Simulation summary

Q: What does DFT-HSE06 give for SrBaC2O6 (P21/m)?
A: The mean distance from Sr to its 7 nearest neighbours is 2.537 Å.